DFT results

Q: What does r²SCAN+rVV10 give for a vacuum-separated Hf0.5Zr0.5O2 (011) slab containing 8 cation layers and constructed from the monoclinic structure (space group P21/c) (strained +3% along both in-plane axes, Hf and Zr on alternating atomic planes, nothing adsorbed) (remark: not checked against measurements)?
A: The spacing between cation layers 1 and 2 (counted from the face with the higher vacuum level) is 1.159 Å, the spacing between cation layers 2 and 3 (counted from the face with the higher vacuum level) is 2.291 Å, the spacing between cation layers 3 and 4 (counted from the face with the higher vacuum level) is 1.401 Å, the spacing between cation layers 4 and 5 (counted from the face with the higher vacuum level) is 2.180 Å, the spacing between cation layers 5 and 6 (counted from the face with the higher vacuum level) is 1.402 Å and the spacing between cation layers 6 and 7 (counted from the face with the higher vacuum level) is 2.304 Å.

Task: estimate the r²SCAN+rVV10 result for a vacuum-separated HfO2 (-101) slab containing 8 cation layers and constructed from the monoclinic structure (space group P21/c) (surface oxygen replaced by chlorine (2 Cl per O), 1 O exchanged per side per 35 Å²) (remark: not checked against measurements).
Answer: spacing between cation layers 1 and 2 (counted from the surface, mean of both faces) 1.867 Å, spacing between cation layers 2 and 3 (counted from the surface, mean of both faces) 2.046 Å, spacing between cation layers 3 and 4 (counted from the surface, mean of both faces) 1.969 Å and spacing between cation layers 4 and 5 (counted from the surface, mean of both faces) 1.972 Å

Task: estimate the r²SCAN+rVV10 result for a free-standing (001) slab of polar orthorhombic (Pca21) ZrO2 with 6 cation layers (polar axis along c, uptake of 2 HF per face per 27 Å² cell, face polarity as cut) (remark: not checked against measurements; the film left that phase as it relaxed, and what it became depends on the search).
Answer: spacing between cation layers 1 and 2 (counted from the polarization's positive face) 2.801 Å, spacing between cation layers 2 and 3 (counted from the polarization's positive face) 2.350 Å, spacing between cation layers 3 and 4 (counted from the polarization's positive face) 2.819 Å, spacing between cation layers 4 and 5 (counted from the polarization's positive face) 2.351 Å and spacing between cation layers 5 and 6 (counted from the polarization's positive face) 2.800 Å

Q: What does r²SCAN+rVV10 give for a free-standing (001) film of 6 cation layers cut from β (C2/m) Ga2O3 (indexed on a 12.2 × 3.0 × 5.8 Å cell, at -2% biaxial strain, bare) (remark: not checked against measurements)?
A: The spacing between cation layers 1 and 2 (counted from the surface, mean of both faces) is 2.915 Å, the spacing between cation layers 2 and 3 (counted from the surface, mean of both faces) is 2.930 Å and the spacing between cation layers 3 and 4 (counted from the surface, mean of both faces) is 2.796 Å.